Calculated properties

When TaNiPt6 (Fmmm) is calculated with r2SCAN, the number of electrons in occupied 5d states per Ta atom is 3.8, the centroid of the occupied Ta 5d PDOS (EF = 0) is -3.75 eV, the number of electrons in occupied 3d states per Ni atom is 8.8, the centroid of the occupied Ni 3d PDOS (EF = 0) is -1.87 eV, the number of electrons in occupied 5d states per Pt atom is 8.9 and the centroid of the occupied Pt 5d PDOS (EF = 0) is -3.62 eV.

We ran r²SCAN+U on orthorhombic Rb2CuNiO4 (No. 43) and found that its number of electrons in occupied 4p states per Rb atom is 6.0, its normalized first moment of the occupied Rb 4p projected density of states about the VBM is -10.43 eV, its number of electrons in occupied 3d states per Cu atom is 9.0, its normalized first moment of the occupied Cu 3d projected density of states about the VBM is -4.47 eV, its number of electrons in occupied 3d states per Ni atom is 8.0 and its normalized first moment of the occupied Ni 3d projected density of states about the VBM is -3.42 eV.

When monoclinic Cs3Sc2As3 (No. 11) is calculated with r²SCAN+rVV10, the number of electrons in occupied 5p states per Cs atom is 6.0, the normalized first moment of the occupied Cs 5p projected density of states about the VBM is -9.37 eV, the number of electrons in occupied 3d states per Sc atom is 1.7, the number of electrons in occupied 4s states per As atom is 1.7, the normalized first moment of the occupied As 4s projected density of states about the VBM is -9.49 eV and the number of electrons in occupied 4p states per As atom is 4.4.

We ran r²SCAN+U on monoclinic Ca3CmTi4O12 (No. 6) and found that its Cm 6d orbital occupancy per atom is 1.2, its occupied Cm 6d band center relative to the Fermi level is -6.01 eV, its Cm 5f orbital occupancy per atom is 7.1, its occupied Cm 5f band center relative to the Fermi level is -3.44 eV, its number of electrons in occupied 3d states per Ti atom is 2.0 and its centroid of the occupied Ti 3d PDOS (EF = 0) is -5.94 eV.

When monoclinic Zr2IrPd (No. 11) is calculated with r2SCAN, the number of electrons in occupied 4d states per Zr atom is 2.9, the centroid of the occupied Zr 4d PDOS (EF = 0) is -2.55 eV, the number of electrons in occupied 5d states per Ir atom is 8.0, the centroid of the occupied Ir 5d PDOS (EF = 0) is -3.08 eV, the number of electrons in occupied 4d states per Pd atom is 9.2 and the centroid of the occupied Pd 4d PDOS (EF = 0) is -3.82 eV.

When Ti5Ru4Rh (P4/mmm) is calculated with r2SCAN, the number of electrons in occupied 3d states per Ti atom is 2.7, the centroid of the occupied Ti 3d PDOS (EF = 0) is -2.94 eV, the number of electrons in occupied 4d states per Ru atom is 7.4, the centroid of the occupied Ru 4d PDOS (EF = 0) is -3.23 eV, the number of electrons in occupied 4d states per Rh atom is 8.3 and the centroid of the occupied Rh 4d PDOS (EF = 0) is -3.72 eV.

When triclinic C16H13N3O4S2 (No. 2) is calculated with r²SCAN+rVV10, the number of electrons in occupied 2p states per N atom is 3.5, the normalized first moment of the occupied N 2p projected density of states about the VBM is -3.73 eV, the number of electrons in occupied 3p states per S atom is 1.6 and the normalized first moment of the occupied S 3p projected density of states about the VBM is -6.98 eV.

We ran r2SCAN on Tb3Ga5 (Pnma) and found that its number of electrons in occupied 5d states per Tb atom is 2.2, its centroid of the occupied Tb 5d PDOS (EF = 0) is -1.95 eV, its number of electrons in occupied 4s states per Ga atom is 1.1, its centroid of the occupied Ga 4s PDOS (EF = 0) is -6.14 eV, its number of electrons in occupied 4p states per Ga atom is 2.1 and its centroid of the occupied Ga 4p PDOS (EF = 0) is -2.56 eV.

When tetragonal La2Ag4InSn3 (No. 115) is calculated with r2SCAN, the number of electrons in occupied 5p states per Sn atom is 3.1 and the centroid of the occupied Sn 5p PDOS (EF = 0) is -2.57 eV.

We ran r2SCAN on ScCu8Au3 (P3m1) and found that its number of electrons in occupied 3d states per Sc atom is 2.0, its centroid of the occupied Sc 3d PDOS (EF = 0) is -2.73 eV, its number of electrons in occupied 3d states per Cu atom is 9.8, its centroid of the occupied Cu 3d PDOS (EF = 0) is -3.02 eV, its number of electrons in occupied 5d states per Au atom is 9.7 and its centroid of the occupied Au 5d PDOS (EF = 0) is -4.80 eV.

When tetragonal CaLa2Rh4Sb3 (No. 115) is calculated with r2SCAN, the number of electrons in occupied 5d states per La atom is 2.1, the centroid of the occupied La 5d PDOS (EF = 0) is -2.43 eV, the number of electrons in occupied 4f states per La atom is 0.2, the centroid of the occupied La 4f PDOS (EF = 0) is -1.75 eV, the number of electrons in occupied 4d states per Rh atom is 8.6 and the centroid of the occupied Rh 4d PDOS (EF = 0) is -2.45 eV.

We ran r2SCAN on tetragonal LaGdO2Te (No. 107) and found that its number of electrons in occupied 5p states per Te atom is 4.7 and its normalized first moment of the occupied Te 5p projected density of states about the VBM is -1.61 eV.

When triclinic MnCu7Al4 (No. 2) is calculated with r2SCAN, the number of electrons in occupied 3d states per Mn atom is 5.7, the centroid of the occupied Mn 3d PDOS (EF = 0) is -3.05 eV, the number of electrons in occupied 3d states per Cu atom is 9.7, the centroid of the occupied Cu 3d PDOS (EF = 0) is -3.72 eV, the number of electrons in occupied 3p states per Al atom is 2.7 and the centroid of the occupied Al 3p PDOS (EF = 0) is -4.27 eV.

We ran r²SCAN+rVV10 on La4SnSbS2 (P2/m) and found that its number of electrons in occupied 5p states per Sn atom is 2.9, its centroid of the occupied Sn 5p PDOS (EF = 0) is -1.19 eV, its number of electrons in occupied 5s states per Sb atom is 1.5, its centroid of the occupied Sb 5s PDOS (EF = 0) is -9.01 eV, its number of electrons in occupied 5p states per Sb atom is 3.7 and its centroid of the occupied Sb 5p PDOS (EF = 0) is -2.19 eV.

We ran r²SCAN+rVV10 on monoclinic Ca2GaGeP (No. 11) and found that its number of electrons in occupied 4s states per Ga atom is 1.1, its normalized first moment of the occupied Ga 4s projected density of states about the VBM is -7.45 eV, its number of electrons in occupied 4p states per Ga atom is 2.2, its number of electrons in occupied 4s states per Ge atom is 1.5, its normalized first moment of the occupied Ge 4s projected density of states about the VBM is -8.17 eV and its number of electrons in occupied 4p states per Ge atom is 3.5.

We ran r2SCAN on orthorhombic Cr2FeIr3 (No. 65) and found that its number of electrons in occupied 3d states per Cr atom is 5.0, its centroid of the occupied Cr 3d PDOS (EF = 0) is -2.20 eV, its number of electrons in occupied 3d states per Fe atom is 6.5, its centroid of the occupied Fe 3d PDOS (EF = 0) is -3.47 eV, its number of electrons in occupied 5d states per Ir atom is 7.9 and its centroid of the occupied Ir 5d PDOS (EF = 0) is -3.36 eV.